## tantalum monoarsenide (TaAs) (I4_1md), freestanding NW (wire axis ∥ [100], D = 1.01 nm), 16-atom Ta8As8 repeat unit
DFT-r2SCAN results
remark: partly reconstructed from the ideal cut
electronic density of states at the Fermi energy, N(EF): 0.526 states/(eV atom)